Simulation summary

With r2SCAN, we obtain for NbZr2Hf2N5 (No. 160) a density of states within about 0.2 eV of the Fermi level of 0.302 states/eV per atom.